optB88-vdW//r²SCAN+rVV10 gives bis(ethylcyclopentadienyl)ruthenium adsorbed on a full inhibitor layer of butanoic acid (bound by nPrCOOH + OH* → C4H7O2* + H2O; 0.7 per nm²) on methylated a-SiO2 slab modeling SiOCH, bearing 2.8 Si-CH3 groups and 1.4 OH groups per nm² (1.45 nm² periodic slab model) (remark: not checked against measurements; one patch of a glass that a learned potential made; the slab may have a lower form) an adsorption energy for molecular (undissociated) adsorption, negative if favorable of -0.91 eV.

DFT-LDA gives w-Ga0.75Sc0.25N:B with B at 4.17% of cation sites (cell and ions relaxed to zero stress, one Ga34Sc12B2N48 SQS cell, single ferroelectric domain) (remark: the same calculation in r2SCAN+rVV10 missed its lab check) a piezoelectric coefficient d33 of 9.4 pm/V, a piezoelectric coefficient d31 of -3.8 pm/V, a piezoelectric coefficient d15 of -3.2 pm/V and a d33,f of a substrate-clamped film along the c axis of 5.82 pm/V.

ωB97M-V//ωB97X-D3(BJ) predicts that the gas-phase dissociation AsO2I → AsO2 + I (remark: not checked against measurements) has a BDE(0 K) of 1.41 eV.

r²SCAN on PBEsol geometries predicts that Ga on Rh's site at the 1/2⟨110⟩ 60° dislocation in Rh (Fm-3m) (Burgers vector 1/2⟨110⟩, line along ⟨110⟩, glide plane (111), one defect per 8.0 Å of line) (remark: this method missed its lab check in other metals) has a defect–dislocation interaction energy, with attraction counted as positive of 0.28 eV.

ωB97M-V//ωB97X-D3(BJ) predicts that the gas-phase dissociative ionization e⁻ + WO2(OH)(OtBu) → WO2(OH) + OtBu⁺ (rearranged) + 2 e⁻ (remark: not checked against measurements) has a thermochemical reaction threshold ΔE(0 K) of 10.62 eV.

PBEsol on HSE06 geometries predicts that an O monovacancy complexed with Si replacing Al (VO–SiAl) in α-Al2O3 (charge -2, spin 1/2, about C1 symmetry, nucleus: Si with 1 O at 1.90 Å, part of the defect and with the most spin) (remark: the isotropic part lacks core polarization) has a ²⁹Si isotropic hf coupling (Axx + Ayy + Azz)/3 of -705 MHz and a ²⁹Si anisotropic hyperfine parameter b (with A∥ = a + 2b) of -69.6 MHz.

r²SCAN+rVV10 on rescaled rev-vdW-DF2 geometries predicts that Cl substituting for one Si atom at a depth of 5.4 Å in Sc-terminated ScSi(010) (axes c < a < b) (remark: the same calculation in rev-vdW-DF2 missed its lab check on pure metals; run without spin, though it may be magnetic) has an energy to replace one silicon atom with chlorine, referred to gaseous HCl less half a molecule of H2 and to solid silicon of 1.00 eV.

ωB97M(2) with measured sublimation enthalpies and rev-vdW-DF2's formation energy of the solid predicts that the reaction 6 Al(C2H5)3(g) + Ru(CO)4(g) → RuAl6(s) + 9 C2H4(g) + 9 C2H6(g) + 4 CO(g) (remark: the same calculation in ωB97M-V missed its lab check) has a ΔH_298K for the reaction of 0.20 eV.